Computed values

Compound  Symmetry  Case  Functional  Remark  Result
RuCo2Ni2  C2/m  (100) surface, 10.8 Å film  PBEsol  -  average nearest-neighbor distance ⟨dNN⟩ 2.425 angstrom; slab thickness between the outermost nuclei 9.800 angstrom; shortest interatomic distance d_min 2.376 angstrom
KGaSe2  C2/c  (001) surface, 5.4 Å film  r2SCAN  -  theoretical direct band gap 3.025 eV
Tl4ZrS4  C2/m, #12  Zn at the Tl position (ZnTl) (4-fold site), 1 in 12  HSE06  doubtful: the k-mesh, or the interpolation on it, may be too coarse  theoretical largest energy gap near the Fermi level 1.554 eV; theoretical HOMO-LUMO gap 0.035 eV; total spin moment per cell 1 μB; maximum local spin moment 0.129 μB
(110) Sc3Ir2Cu surface  P4/mmm, #123  4.4 Å film  HSE06  doubtful  average DOS within approximately ±0.2 eV of the Fermi level 0.510 states/eV per atom
Sc4GeN3  P6_3/mmc, #194  In at the Ge position (InGe), 1 in 6  r2SCAN  -  lattice parameter along the a axis 3.214 angstrom; unit-cell parameter c 24.09 angstrom; mean dopant-site bond length (CN = 12) 3.092 angstrom; per-atom volume change ΔV/V0 1.092 %
Sr3Ag8In3  C2/m, #12  neutral missing In atom (VIn) (next to 6 Ag and 2 In), 28-atom cell, from the pure elements  r²SCAN+SOC  doubtful: it includes the strain energy of another functional's geometry  defect formation enthalpy ΔHf 1.04 eV
(11-20) SrMgZn2Ge2 surface  P-3m1, #164  6.4 Å film  PET-OMat-S (machine-learned potential)  -  surface energy γ 0.59 J/m^2
InGa6P7  Imm2, #44  neutral missing Ga atom (VGa) (site 3 of 3), 28-atom cell, from the pure elements  PBEsol  -  defect formation enthalpy ΔHf 4.23 eV
yttrium disulfide  P2_1/c, #14  -  optB86b-vdW  -  theoretical E_gap 0.19 eV
NaNiAsO4  P-1, #2  neutral missing O atom (VO) (3-fold site), 42-atom cell  r2SCAN  -  total spin moment per cell 12 μB; maximum local spin moment 1.685 μB
niobium(IV) selenide  P6_3/mmc, #194  As at the Nb position (AsNb) (site 1 of 2), 1 in 12  r²SCAN+D3(BJ)  -  ΔE_sub 3.43 eV
Rh2Pt  I4/mmm  (100) surface, 4.1 Å film  HSE06  -  work function Φ 4.65 eV
(110) Hf5MoRu4 surface  P4/mmm, #123  4.5 Å film  PET-OMat-S (machine-learned potential)  -  surface energy γ 1.99 J/m^2
(11-20) Ta4SnC2As surface  P-6m2, #187  4.9 Å film  HISS  -  work function Φ 3.99 eV
Pd2Ge3  Pnma, #62  Co at the Pd position (CoPd) (6-fold site), 12.5% Co  optB88-vdW  -  average DOS within approximately ±0.4 eV of the Fermi level 0.332 states/eV per atom
(001) NiCu2Sn4 surface  C2/m, #12  5.1 Å film  HSE12  doubtful  average DOS within approximately ±0.2 eV of the Fermi level 0.221 states/eV per atom
perovskite SrIrO3  -  -  PBEsol  -  average DOS within approximately ±0.4 eV of the Fermi level 0.622 states/eV per atom
(110) HfZr3NbN5 surface  I4mm, #107  6.8 Å film  LDA  doubtful: the cells may differ in a second way, such as a distortion that only some of them made, so their differences needn't come from the stated change  average DOS within approximately ±0.2 eV of the Fermi level 0.342 states/eV per atom
TiMnRhGe  F-43m  -  r2SCAN  -  lowest optical phonon frequency at Γ (imaginary shown as negative) 215.0 cm-1
Cs4AuHCl2  P2/m, #10  -  TASK  -  theoretical largest energy gap near the Fermi level 4.159 eV; theoretical HOMO-LUMO gap 4.159 eV
enargite-type copper selenophosphate  -  Co at the Cu position (CoCu) (site 2 of 2), 1 in 12  PBEsol  -  total spin moment per cell 2.001 μB; maximum local spin moment 1.484 μB
FeCoNi3  Cm, #8  -  PBEsol+SOC  -  net spin moment 1.23 μB per atom
SbSeCl  P3m1, #156  -  HSE06+D3(BJ)  -  theoretical direct band gap 1.468 eV
SnSi6C4Ge3  Cm, #8  neutral missing C atom (VC) (site 1 of 4), 42-atom cell  r2SCAN  -  largest displacement magnitude among host-lattice atoms 1.555 angstrom